First-principles data

Crystal & System & Method & Remark & Result \\
\hline
amorphous 5:1:6 indium-gallium-zinc oxide & O atom (bonded to 1 In and 3 Zn; 3.26 Å from the defect) at an O vacancy (charge 0; the missing O was bonded to 1 In and 3 Zn; nearest metals In at 1.5 Å, Zn at 1.5 Å, Zn at 2.4 Å, Zn at 2.9 Å and In at 3.5 Å) & HSE06 on r²SCAN geometries & such values missed their lab check; a learned potential made the glass; it may ionize in a larger cell & ¹⁷O quadrupole coupling C_Q (eQV_zz/h) 2.49 MHz \\
InGaZnO$_{4}$ in a low-density amorphous state at 5.53 g/cm³ & O atom (bonded to 2 In and 2 Zn; 3.59 Å from the defect) at interstitial H (charge +1; as a hydroxyl; nearest metals Zn at 2.3 Å, Ga at 2.5 Å, In at 2.6 Å, Zn at 2.8 Å and In at 2.9 Å) & r2SCAN & such values missed their lab check; a learned potential made the glass & ¹⁷O quadrupole coupling C_Q (eQV_zz/h) 3.59 MHz; EFG asymmetry parameter η 0.82 \\
amorphous 1:4:1 indium-gallium-zinc oxide & O atom (bonded to 3 Ga at 1.79 to 2.08 Å), non-defective cell, melt-quench realization 1 & HSE06 on r²SCAN geometries & such values missed their lab check; a learned potential made the glass & ¹⁷O quadrupole coupling C_Q (eQV_zz/h) 4.53 MHz \\
amorphous In-Ga-Zn oxide (In:Ga:Zn = 1:2:1) & O atom (bonded to 3 Ga; 3.42 Å from the defect) at an O vacancy holding two H (charge +2; as one H on metal and a hydroxyl; the missing O was bonded to 1 In, 2 Ga and 1 Zn; nearest metals Ga at 1.7 Å, Ga at 2.2 Å, In at 2.4 Å, Zn at 2.5 Å and Zn at 3.6 Å) & LAK on r²SCAN geometries & such values missed their lab check; a learned potential made the glass & ¹⁷O quadrupole coupling C_Q (eQV_zz/h) 5.67 MHz \\
amorphous 2:1:1 indium-gallium-zinc oxide & O atom (bonded to 3 In; 3.85 Å from the defect) at an O vacancy (charge 0; the missing O was bonded to 2 In and 1 Ga; nearest metals In at 1.6 Å, In at 1.8 Å, In at 2.7 Å, Ga at 2.8 Å and Ga at 3.4 Å) & r2SCAN & such values missed their lab check; a learned potential made the glass & ¹⁷O quadrupole coupling C_Q (eQV_zz/h) 3.56 MHz; EFG asymmetry parameter η 0.82 \\
amorphous In-Ga-Zn oxide (In:Ga:Zn = 1:3:2) & O atom (bonded to 2 Ga and 1 Zn at 1.81 to 2.04 Å), defect-free, quenched sample 5 & HSE06 on r²SCAN geometries & such values missed their lab check; a learned potential made the glass & ¹⁷O quadrupole coupling C_Q (eQV_zz/h) -5.05 MHz \\
amorphous In-Ga-Zn oxide (In:Ga:Zn = 3:1:2) & O atom (bonded to 4 In at 2.09 to 2.40 Å), defect-free, quenched sample 6 & r2SCAN & such values missed their lab check; a learned potential made the glass & ¹⁷O quadrupole coupling C_Q (eQV_zz/h) 1.93 MHz; EFG asymmetry parameter η 0.55 \\
amorphous 2:3:1 indium-gallium-zinc oxide & O atom (bonded to 2 Ga and 2 Zn; 2.66 Å from the defect) at an O vacancy holding one H (charge +1; as H on metal; the missing O was bonded to 1 In and 2 Ga; nearest metals Ga at 2.0 Å, In at 2.0 Å, Ga at 2.4 Å, Ga at 3.5 Å and Zn at 3.5 Å) & LAK on r²SCAN geometries & such values missed their lab check; a learned potential made the glass & ¹⁷O quadrupole coupling C_Q (eQV_zz/h) -2.05 MHz \\
amorphous 3:1:1 indium-gallium-zinc oxide & O atom (bonded to 1 In, 1 Ga and 1 Zn; 3.30 Å from the defect) at interstitial H (charge +1; as a hydroxyl; nearest metals Ga at 2.4 Å, Zn at 2.7 Å, Zn at 2.8 Å, Zn at 2.9 Å and Ga at 3.0 Å) & HSE06 on r²SCAN geometries & such values missed their lab check; a learned potential made the glass & ¹⁷O quadrupole coupling C_Q (eQV_zz/h) 5.85 MHz \\
In$_{2}$O$_{3}$ (amorphous) & O atom (bonded to 4 In; to 3 In without the defect; 3.08 Å from the defect) at an O vacancy (charge 0; the missing O was bonded to 4 In; nearest metals In at 1.6 Å, In at 1.8 Å, In at 2.2 Å, In at 2.5 Å and In at 3.6 Å) & r2SCAN & such values missed their lab check; a learned potential made the glass & ¹⁷O quadrupole coupling C_Q (eQV_zz/h) 2.97 MHz; EFG asymmetry parameter η 0.33 \\
amorphous 4:2:3 indium-gallium-zinc oxide & O atom (bonded to 2 In and 1 Ga; 2.63 Å from the defect) at an O vacancy (charge 0; the missing O was bonded to 1 In, 1 Ga and 1 Zn; nearest metals Ga at 1.5 Å, Zn at 1.6 Å, In at 2.1 Å, In at 3.2 Å and In at 3.4 Å) & LAK on r²SCAN geometries & such values missed their lab check; a learned potential made the glass & ¹⁷O quadrupole coupling C_Q (eQV_zz/h) 5.14 MHz \\
amorphous In-Ga oxide (In:Ga = 1:1) & O atom (bonded to 3 In and 1 Ga; to 2 In and 1 Ga without the defect; 3.76 Å from the defect) at interstitial H (charge -1; as H on metal; nearest metals Ga at 1.8 Å, In at 2.0 Å, In at 2.7 Å, In at 3.1 Å and In at 3.4 Å) & HSE06 on r²SCAN geometries & such values missed their lab check; a learned potential made the glass; usually not the lowest form at this charge; includes a lasting rearrangement of the glass; the sign means little, as η is near 1 & ¹⁷O quadrupole coupling C_Q (eQV_zz/h) 3.12 MHz \\
amorphous 2:1:3 indium-gallium-zinc oxide & O atom (bonded to 2 In, 1 Ga and 2 Zn; to 1 In, 1 Ga and 2 Zn without the defect; 3.50 Å from the defect) at an O vacancy holding one H (charge -1; as H on metal; the missing O was bonded to 1 In, 1 Ga and 2 Zn; nearest metals In at 1.9 Å, Ga at 1.9 Å, Zn at 2.4 Å, Zn at 2.4 Å and Zn at 3.4 Å) & r2SCAN & such values missed their lab check; a learned potential made the glass; it may ionize in a larger cell; metals trap two of the electrons, and in HSE06 such forms are almost never as stable as charge +1 & ¹⁷O quadrupole coupling C_Q (eQV_zz/h) -3.28 MHz; EFG asymmetry parameter η 0.33 \\
amorphous 10:1:1 indium-gallium-zinc oxide & O atom (bonded to 4 In; 3.46 Å from the defect) at interstitial H (charge +1; as a hydroxyl; nearest metals Zn at 2.2 Å, In at 2.6 Å, In at 2.7 Å, In at 2.8 Å and In at 2.9 Å) & LAK on r²SCAN geometries & such values missed their lab check; a learned potential made the glass & ¹⁷O quadrupole coupling C_Q (eQV_zz/h) 2.36 MHz \\
amorphous ternary oxide containing gallium and zinc in a mole ratio of 1 to 1 & O atom (bonded to 2 Ga and 1 Zn; 3.95 Å from the defect) at an O vacancy holding one H (charge +1; as H on metal; the missing O was bonded to 3 Ga; nearest metals Ga at 1.7 Å, Ga at 2.0 Å, Ga at 2.7 Å, Zn at 3.2 Å and Zn at 3.2 Å) & r2SCAN & such values missed their lab check; a learned potential made the glass; the sign means little, as η is near 1 & ¹⁷O quadrupole coupling C_Q (eQV_zz/h) 4.74 MHz; EFG asymmetry parameter η 0.90 \\
amorphous In-Zn oxide (In:Zn = 1:3) & O atom (bonded to 2 In and 2 Zn at 1.95 to 2.16 Å), defect-free, quenched sample 4 & LAK on r²SCAN geometries & such values missed their lab check; a learned potential made the glass & ¹⁷O quadrupole coupling C_Q (eQV_zz/h) 2.95 MHz \\